La2YScO6 (space group P21/c), at 300 K | r²SCAN | phonon thermal conductivity along the a axis 2.7 W/m-K | lattice contribution to the b-axis thermal conductivity 2.6 W/m-K | κL along c 2.8 W/m-K
SrRu₃O₉ (space group P2₁/m, No. 11), calculated at 600 K | r²SCAN | phonon thermal conductivity along the a axis 2.8 W/m-K | lattice contribution to the b-axis thermal conductivity 5.0 W/m-K | κL along c 2.8 W/m-K
MgB₄O₇ (space group Cmcm, No. 63), calculated at 600 K | r²SCAN | phonon thermal conductivity along the a axis 13 W/m-K | lattice contribution to the b-axis thermal conductivity 14 W/m-K | κL along c 18 W/m-K
MnIn₂F₆ (space group P1̄, No. 2), calculated at 300 K | r²SCAN+U | lattice thermal conductivity (kL) 1.8 W/m-K | lattice thermal conductivity without isotope scattering 1.8 W/m-K | lattice thermal conductivity of a polycrystal with 100 nm grains 1.6 W/m-K | lattice heat diffusivity 0.67 mm²/s | heat capacity at constant volume (Cv) 2.67 MJ/(m³ K) | heat-capacity-weighted mean anharmonic linewidth relative to frequency (%) 7.6
MgFeIrO₆ (space group P3̄1c, No. 163), calculated at 600 K | r²SCAN+U (remark: metallic, and in good metals electrons carry most of the heat; the lattice part leaves out scattering by electrons, so may be too high) | phonon thermal conductivity along the a axis 2.8 W/m-K | lattice contribution to the b-axis thermal conductivity 2.8 W/m-K | κL along c 2.8 W/m-K
Y3ONSe2 (space group C2/m), at 600 K | r²SCAN | lattice thermal conductivity (kL) 2.3 W/m-K | lattice thermal conductivity without isotope scattering 2.3 W/m-K | lattice thermal conductivity of a polycrystal with 100 nm grains 1.9 W/m-K | lattice heat diffusivity 1.2 mm²/s | heat capacity at constant volume (Cv) 1.92 MJ/(m³ K) | heat-capacity-weighted mean anharmonic linewidth relative to frequency (%) 3.2
GeSiSe3 (space group C2/m), at 300 K | r²SCAN+rVV10 | phonon thermal conductivity along the a axis 3.4 W/m-K | lattice contribution to the b-axis thermal conductivity 10 W/m-K | κL along c 0.78 W/m-K
benitoite-type BaZrSi₃O₉, calculated at 600 K | r²SCAN | lattice thermal conductivity (kL) 1.7 W/m-K | lattice thermal conductivity without isotope scattering 1.7 W/m-K | lattice thermal conductivity of a polycrystal with 100 nm grains 1.5 W/m-K | lattice heat diffusivity 0.66 mm²/s | heat capacity at constant volume (Cv) 2.52 MJ/(m³ K) | heat-capacity-weighted mean anharmonic linewidth relative to frequency (%) 4.1